Calculated properties

compound, symmetry, system, functional, computed bandgap [eV]
KSbF4, C2, -, DFT-HSE06, 5.68
Li2TeCl6, P-31m, +3% uniaxial strain parallel to [1-100], HSE06+D3, 3.52